DFT (r2SCAN) gives polar orthorhombic HfO$_2$ (No. 29) with La on 12.5% of cation sites, filling adjacent cation planes perpendicular to the b axis one after another, and compensating vacancies on 3.12% of O sites (supercell of Hf$_{28}$La$_4$O$_{62}$, σ$_{ij}$ = 0 for all components) (remark: not checked against measurements) an average high-frequency dielectric constant ε$_∞$ of 4.64.

PBEsol on r2SCAN geometries gives vacancy-mediated Au diffusion in niobium nitride Nb$_4$N$_3$ [I4/mmm] (substituting for Nb, as a complex with a vacant Nb site) (remark: not checked against measurements; a lower resting form in this method isn't counted) a vacancy–solute binding energy, positive for attraction of 0.67 eV.

RPBE//r2SCAN+rVV10 gives the ligand transfer F* + TiCl4 → Cl* + TiFCl3, which hands Cl to a top Sn atom (originally bonded to 6 F; already with 1 Cl in place of as many F) on SnF$_4$ surface with (001) orientation (in-plane supercell area: 1.65 nm2) (remark: r2SCAN+rVV10 missed its lab check on barriers; a lower path may exist; the saddle may be that of another motion) an E(TS) − E(adsorbed state) of 0.38 eV, a TS energy relative to separated reactants of 0.96 eV and a reverse reaction barrier with the products still adsorbed of 0.19 eV.

DFT (r2SCAN) predicts that a Zn atom (neighbours O at 1.86, 2.00, 2.05 and 2.06 Å; nearest metal Zn at 2.92 Å) in amorphous In-Ga-Zn-O (In:Ga:Zn = 2:1:3) (defect-free, melt-quenched sample 6) (remark: not checked against measurements; a learned potential made the glass) has an initial-state ΔBE(Zn 1s) vs. the Zn mean in the defect-free film of 0.32 eV.

r2SCAN+rVV10 gives zinc blende Al0.75Sc0.25N with Mg on 8.33% of the cation sites and Hf on 8.33% of the cation sites (stress-free, one quasi-random Al28Sc12Hf4Mg4N48 cell) a mean q$_B$(Al) of 2.48 e, a mean q$_B$(Sc) of 1.86 e, a mean q$_B$(Mg) of 1.69 e, a mean q$_B$(Hf) of 2.28 e and a mean q$_B$(N) of -2.24 e.

ωB97M-V//r2SCAN+rVV10 predicts that the reaction O-H* + Cu(hfac)2 → O-Cu(hfac)* + Hhfac (first ligand exchange) on monoclinic HfO$_2$(-111) with hydroxyl coverages of 2.3 OH/nm² (terminal) and 2.3 OH/nm² (bridging) (1.31 nm² simulation cell) (remark: not checked against measurements; a bond of the adsorbed molecule has already changed) has a binding energy before reaction (negative if bound) of -2.80 eV.

DFT (r2SCAN) predicts that an O vacancy near the interface of HfO2/SiO2 on Si(001) (model 2) (depth 3.7 Å into a-HfO$_2$ from the second SiO$_2$–HfO$_2$ interface (interface 3), bonded to 3 Hf) (remark: one site in one model; shallow levels aren't counted; a lower structure may be missing) has a most stable charge state over the full Si bandgap of 2 e.

rev-vdW-DF2 gives Hf(CH3)(NH2)Cp2 adsorbed on Hf/N-terminated HfN(100) a net charge of the adsorbed species by Bader analysis of -0.77 e, an adsorption-induced work function shift Δφ for a surface area of 1.54 nm² per adsorbate of 0.00 eV and a highest unscaled harmonic adsorbate frequency ω$_{max}$ of 3426 cm⁻¹.